DFT results

When monoclinic MnAu₆Ag₂ (space group C2/m) is calculated with PET-OMat-S (machine-learned potential), the cell volume per atom is 17.6 Å^3/atom.
We ran GGA-PBEsol on tetragonal SrCaTi₂O₆ (space group I-42m) and found that its cell volume per atom is 11.4 Å^3/atom.
When monoclinic TiSn₂TaS₈ (space group P2/m) is calculated with rVV10, the cell volume per atom is 22.3 Å^3/atom.
When tetragonal Mg₂SeTe (space group I-42d) is calculated with LDA, the cell volume per atom is 28.5 Å^3/atom.
We ran r²SCAN on orthorhombic Sc₄CP₂ (space group Pbam) and found that its cell volume per atom is 17.9 Å^3/atom.
When monoclinic copper(III) fluoride (space group C2/m) is calculated with rVV10, the cell volume per atom is 12.5 Å^3/atom.
We ran GGA-PBEsol on CrMo3C2N2 (space group P3m1) and found that its cell volume per atom is 9.5 Å^3/atom.
We ran SOGGA on monoclinic K₂LiBP₂ (space group C2/m) and found that its cell volume per atom is 23.6 Å^3/atom.
When monoclinic Ir₇NiGe₄ (space group C2/m) is calculated with r²SCAN, the cell volume per atom is 14.1 Å^3/atom.
We ran BEEF-vdW on monoclinic Y₄Hf₂As₃P₃ (space group Cm) and found that its cell volume per atom is 21.9 Å^3/atom.
We ran GGA-PBEsol on orthorhombic Y₂Sc₂Sb₃Te (space group Cmmm) and found that its cell volume per atom is 26.7 Å^3/atom.
When cubic FeNiRh₄S₈ (space group F-43m) is calculated with GGA-PBEsol, the cell volume per atom is 15.5 Å^3/atom.
We ran rVV10 on rhombohedral aluminum monoselenide (space group R-3m) (remark: doubtful: it relaxed to a cell whose proportions differ from the given one's by over 8%) and found that its cell volume per atom is 25.8 Å^3/atom.
When rhombohedral BaSrSeTe (space group R3m) is calculated with PET-OMAD-S (machine-learned potential), the cell volume per atom is 35.5 Å^3/atom.
When Hf2Zr4CoIn2 (space group Amm2) is calculated with r²SCAN, the cell volume per atom is 21.2 Å^3/atom.
When rhombohedral KClF₆ (space group R-3) is calculated with GGA-PBEsol, the cell volume per atom is 14.4 Å^3/atom.